First-principles data

* hydroxylated monoclinic HfO2(-111), with 2.3 terminal OH and 2.3 bridging OH per nm², surface O atom (bonded to 3 Hf, and to W of the adsorbate; 1.1 Å below the adsorbate-free surface's top heavy atom) beside the adsorbed product of the step O-H* + WF6 → O-WF5* + HF, coverage 0.76 per nm²: PBEsol ΔSCF on r2SCAN+rVV10 geometries (remark: its lab check passed, but had no case like this; the product may have lower forms) binding energy E_b of the oxygen 1s level with respect to the vacuum level of the surface without adsorbates (calibrated to one measured line) 536.21 eV, O 1s binding energy shift relative to the substrate peak 0.86 eV
* pristine MgO(100), surface O atom (bonded to 5 Mg; level with the surface's top heavy atom; one of 16 alike): PBEsol ΔSCF on r2SCAN+rVV10 geometries binding energy E_b of the oxygen 1s level with respect to the vacuum level on a scale anchored to one measured peak 533.90 eV, O 1s binding energy shift relative to the substrate peak -0.14 eV
* (101) surface of α-cristobalite SiO2 with a single-silanol density of 4.9 nm⁻², surface O atom (bonded to Si, and to Al of the adsorbate; 0.3 Å below the adsorbate-free surface's top heavy atom) beside the adsorbed product of the step O-AlMe(OiPr)* + O3 → O-AlMe(OCMe2-OOOH)* (earlier: AlMe2(OiPr) monomer binds at O-H and loses Me as CH4), adsorption density 0.61 nm⁻²: r2SCAN ΔSCF on r2SCAN+rVV10 geometries (remark: its lab check passed, but had no case like this; the product may have lower forms) binding energy E_b of the oxygen 1s level with respect to the vacuum level of the surface without adsorbates (calibrated to one measured line) 536.73 eV, O 1s binding energy shift relative to the substrate peak -1.24 eV, initial-state contribution to the O 1s core-level shift relative to the substrate peak -1.13 eV, O 1s XPS shift due to final-state effects, measured from the substrate's own peak -0.11 eV
* pristine TiN(100), O atom (bonded to C, and to Ti of the surface) of intact adsorbed acetic acid, adsorption density 0.86 nm⁻²: r2SCAN ΔSCF on r2SCAN+rVV10 geometries (remark: its lab check passed, but had no case like this) Fermi-referenced O 1s XPS binding energy calibrated to a single measured peak 532.73 eV
* a-InGaZnO4 (6.9 OH/nm²), O atom (bonded to H and C; donating an H bond to O) of intact adsorbed hexafluoroacetylacetone (enol), adsorption density 0.86 nm⁻²: HSE06 ΔSCF on r2SCAN+rVV10 geometries (remark: its lab check passed, but had no case like this; one small patch, and a learned potential made the glass; the surface is metastable, as it has a lower form; at best metastable, as a reacted form is lower; a bond of the surface opens) binding energy E_b of the oxygen 1s level with respect to the vacuum level of the surface without adsorbates (calibrated to one measured line) 537.93 eV, O 1s binding energy shift relative to the substrate peak 3.40 eV
* Si0.5Ge0.5(100) with Si–OH and Ge–H on every dimer, alternating sides along the dimer row, O atom (bonded to 2 Si of the surface; accepting an H bond from O) of reacted H2O2 (split into O (on Si), OH (on Si) and H2O (with OH from the slab, with no bond to the surface)), adsorption density 0.82 nm⁻²: HSE06 ΔSCF on r2SCAN+rVV10 geometries (remark: one random arrangement of the alloy; other products may be lower) binding energy E_b of the oxygen 1s level with respect to the vacuum level of the surface without adsorbates (calibrated to one measured line) 535.78 eV
* amorphous Al2O3 with 7.2 OH per nm², surface O atom (bonded to 2 H and Al; donating an H bond to Cl; 0.1 Å below the adsorbate-free surface's top heavy atom) beside reacted SiMeCl3 (split into CH3Cl2Si (on O) and Cl (with no bond to the surface)), coverage 0.90 per nm²: r2SCAN ΔSCF on r2SCAN+rVV10 geometries (remark: its lab check passed, but had no case like this; one small patch, and a learned potential made the glass; the surface is metastable, as it has a lower form; other products may be lower) binding energy E_b of the oxygen 1s level with respect to the vacuum level of the surface without adsorbates (calibrated to one measured line) 539.43 eV, O 1s binding energy shift relative to the substrate peak 3.40 eV, initial-state contribution to the O 1s core-level shift relative to the substrate peak 2.21 eV, O 1s XPS shift due to final-state effects, measured from the substrate's own peak 1.19 eV
* SiO2 on strain-free, (001)-oriented Si0.75Ge0.25, mean line of the regular O atoms inside the amorphous SiO2 in a stack: PBEsol ΔSCF on HSE06 geometries (remark: one small model of the interface; the alloy is an ordered stand-in) O 1s line position on the binding-energy scale (Si0.75Ge0.25 VBM at zero, calibrated to one measured line) 533.11 eV
* gaseous carbon dioxide (CO2), O atom (bonded to C; one of 2 alike), isolated molecular species: r2SCAN ΔSCF on r2SCAN+rVV10 geometries binding energy E_b of the oxygen 1s level with respect to the vacuum level on a scale anchored to one measured peak 541.44 eV, E_B(O 1s) − E_B(O 1s of O bonded to 2 H in gas-phase H2O) 1.54 eV, O 1s CLS in the initial-state approximation, relative to O bonded to 2 H in an isolated H2O molecule 2.16 eV, O 1s BE shift due to final-state effects, referenced to O with 2 bonded H neighbors in H2O vapor -0.62 eV
* gaseous tetraisopropoxotitanium (Ti(OiPr)4), O atom (bonded to C and Ti; one of 4 alike), isolated molecular species: RPBE ΔSCF on r2SCAN+rVV10 geometries binding energy E_b of the oxygen 1s level with respect to the vacuum level on a scale anchored to one measured peak 536.18 eV, E_B(O 1s) − E_B(O 1s of O bonded to 2 H in gas-phase H2O) -3.72 eV
* (2×2) phase of fcc-site O on Ir(111) at 1/4 ML coverage, O atom (bonded to H and C, and to Ir of the surface; donating an H bond to O) of intact adsorbed MeOH, adsorption density 0.98 nm⁻²: r2SCAN ΔSCF on r2SCAN+rVV10 geometries Fermi-referenced O 1s XPS binding energy calibrated to a single measured peak 533.01 eV
* H/Si(111) (1 ML, one H on each top Si), O atom (in H2O4Ru; bonded to H and Ru, and to Si of the surface; one of 2 alike) of reacted RuO4 (split into Ru (on Si), 2 × OH (with H from the slab, on Si) and 2 × O (on Si)), adsorption density 0.87 nm⁻²: r2SCAN ΔSCF on r2SCAN+rVV10 geometries (remark: its lab check passed, but had no case like this; other products may be lower) binding energy E_b of the oxygen 1s level with respect to the vacuum level of the surface without adsorbates (calibrated to one measured line) 537.52 eV
* bare W(110) slab, O atom (bonded to H and C, and to W of the surface) of intact adsorbed iPrOH, adsorption density 0.88 nm⁻²: RPBE ΔSCF on r2SCAN+rVV10 geometries (remark: its lab check passed, but had no case like this) Fermi-referenced O 1s XPS binding energy calibrated to a single measured peak 533.48 eV
* HfO2/In-terminated InP(001), mean line of the regular O atoms inside the amorphous HfO2 in a stack: r2SCAN ΔSCF on HSE06 geometries (remark: one small model of the interface) O 1s line position on the binding-energy scale (InP VBM at zero, calibrated to one measured line) 529.33 eV
* OH-terminated m-ZrO2(-111) (4.5 bridging OH nm⁻²), surface O atom (bonded to 3 Zr, and to Si of the adsorbate; 0.7 Å below the adsorbate-free surface's top heavy atom) beside reacted Si(nPr)Cl3 (split into C3H7Cl2Si (on O and Zr) and Cl (on Zr)), adsorption density 0.75 nm⁻²: r2SCAN ΔSCF on r2SCAN+rVV10 geometries (remark: its lab check passed, but had no case like this; other products may be lower) binding energy E_b of the oxygen 1s level with respect to the vacuum level of the surface without adsorbates (calibrated to one measured line) 535.59 eV, O 1s binding energy shift relative to the substrate peak 0.93 eV, initial-state contribution to the O 1s core-level shift relative to the substrate peak 0.59 eV, O 1s XPS shift due to final-state effects, measured from the substrate's own peak 0.34 eV
* monoclinic HfO2(010) between TiN(001) electrodes with 7.5 more O per nm², mean line of the regular O atoms 3 to 5.5 Å from the metal in the monoclinic HfO2(010) in a stack: PBEsol ΔSCF on r2SCAN geometries (remark: one small model of the interface; the oxide's binding energies are probably too high) XPS binding energy of O 1s with respect to the Fermi level, calibrated to a single experimental line 530.70 eV